Calculated properties

## a Si dangling bond (backed by three O) near the interface of SiO2 on Si(001) (model 2), 2.6 Å into the amorphous SiO2 from interface 1, total charge 0, reaction: Si-H + NH3 → Si-NH2 + H2
HSE06 results
remark: one path at one site in one model; an end point may not be fully relaxed; not checked against measurements
energy of the final state relative to the initial state: -0.13 eV

## bare Ru(0001) surface, C atom (bonded to 2 H, C and I) of intact adsorbed EtI, surface coverage 0.99 nm⁻²
r2SCAN+rVV10 results
remark: at best metastable, as a reacted form is lower
r(C-H): 1.09 Å
C-C bond distance: 1.50 Å
r(C-I): 2.26 Å
Δz above the uppermost heavy atom of the adsorbate-free surface: 3.4 Å